a-(In2O3)0.439(GeO2)0.36(ZrO2)0.201
functional: r2SCAN
remark: a learned potential made the glass
static dielectric constant ε0: 15.1

a-(HfO2)0.15(TiO2)0.09(TeO2)0.76
functional: r2SCAN
remark: a learned potential made the glass
static dielectric constant ε0: 25.1

a-Si52N38O10 (at.%, density 2.454 g/cm³)
functional: r2SCAN
remark: a learned potential made the glass
static dielectric constant ε0: 9.54

amorphous Al47Si31Hf22 oxide
functional: r2SCAN
remark: a learned potential made the glass
static dielectric constant ε0: 8.69

a-(In2O3)0.412(SnO2)0.353(ZnO)0.176(Al2O3)0.059
functional: r2SCAN
remark: a learned potential made the glass
static dielectric constant ε0: 15.2

amorphous Hf36Al33Zr31 oxide
functional: r2SCAN
remark: a learned potential made the glass
static dielectric constant ε0: 17.8

a-(In2O3)0.438(MgO)0.328(Ga2O3)0.125(WO3)0.109
functional: r2SCAN
remark: a learned potential made the glass
static dielectric constant ε0: 16.0

amorphous Ge38Sn5Se57
functional: r2SCAN
remark: a learned potential made the glass
static dielectric constant ε0: 18.3

a-Al0.8La0.2O0.879N0.414
functional: r2SCAN
remark: a learned potential made the glass
static dielectric constant ε0: 13.1

a-(SiO2)0.679(Al2O3)0.167(B2O3)0.068(TiO2)0.086
functional: r2SCAN
remark: a learned potential made the glass
static dielectric constant ε0: 5.15

amorphous Si89Al11 oxynitride with 39% N
functional: r2SCAN
remark: a learned potential made the glass
static dielectric constant ε0: 6.12

a-(SiO2)0.765(P2O5)0.185(Y2O3)0.049
functional: r2SCAN
remark: a learned potential made the glass
static dielectric constant ε0: 4.57

melt-quenched amorphous Y-Zr-Ta-O (cation ratio Y:Zr:Ta = 45:34:21)
functional: r2SCAN
remark: a learned potential made the glass
static dielectric constant ε0: 21.5

amorphous Hf91Ti9 oxide
functional: r2SCAN
remark: a learned potential made the glass
static dielectric constant ε0: 18.4

amorphous In55Ga30Si15 oxide
functional: r2SCAN
remark: a learned potential made the glass
static dielectric constant ε0: 12.2

a-Ge23Sb18Se59 (at.%)
functional: r2SCAN
remark: a learned potential made the glass
static dielectric constant ε0: 18.5

amorphous Hf81Al8Te11 oxide
functional: r2SCAN
remark: a learned potential made the glass
static dielectric constant ε0: 19.1

a-Ge22As47Se31 (at.%)
functional: r2SCAN
remark: a learned potential made the glass
static dielectric constant ε0: 15.0

a-(Ta2O5)0.439(SrO)0.561
functional: r2SCAN
remark: a learned potential made the glass
static dielectric constant ε0: 14.2

a-(HfO2)0.358(Ta2O5)0.179(ZrO2)0.318(La2O3)0.146
functional: r2SCAN
remark: a learned potential made the glass
static dielectric constant ε0: 22.0

amorphous Al57Y33Hf10 oxynitride with 22% N
functional: r2SCAN
remark: a learned potential made the glass
static dielectric constant ε0: 14.0

a-(SiO2)0.81(Al2O3)0.155(P2O5)0.036
functional: r2SCAN
remark: a learned potential made the glass
static dielectric constant ε0: 4.29

a-(La2O3)0.397(Al2O3)0.19(ZrO2)0.317(HfO2)0.095
functional: r2SCAN
remark: a learned potential made the glass
static dielectric constant ε0: 20.2

a-(TiO2)0.75(TeO2)0.25
functional: r2SCAN
remark: a learned potential made the glass
static dielectric constant ε0: 26.5